First-principles data

At the PET-MAD-S 1.6 (machine-learned potential) level, Ru₄Nb₃Ta(010) [Cmmm, #65] (12.0 Å thick film) shows a surface energy of 3.0 J/m2.